DFT results

| formula | space group | theory | B/G ratio | P-wave velocity V$_{P}$ [km/s] | shear wave velocity [km/s] | average sound velocity [km/s] | θ$_{D}$ [K] | minimum lattice thermal conductivity [W m⁻¹ K⁻¹] |
|---|---|---|---|---|---|---|---|---|
| ZnIn2Se2S2 | C2 | r2SCAN+rVV10 | 1.96 | 3.73 | 2.05 | 2.29 | 232 | 0.51 |